{"formula": "NaVN2", "sg": "R-3m", "xc": "PBE", "computed band gap [eV]": 0.00}
{"formula": "Zn2WTe2Cl4", "sg": "R3m", "xc": "r2SCAN+rVV10", "density [g/cm³]": 5.77, "decomposition energy (negative if stable) [meV atom⁻¹]": 26, "atomization energy per atom [eV per atom]": 3.38}
{"formula": "TaWRe", "sg": "P4mm", "xc": "r2SCAN", "cell volume per atom [Å3/atom]": 16.1}
{"formula": "RuI3", "sg": "Pmmn", "xc": "r2SCAN+rVV10", "density [g/cm³]": 6.05, "decomposition energy (negative if stable) [meV atom⁻¹]": 5, "atomization energy per atom [eV per atom]": 2.90, "lab value": "RuI3 (hexagonal, P63/mcm): density = 6 g/cm³ (298 K)"}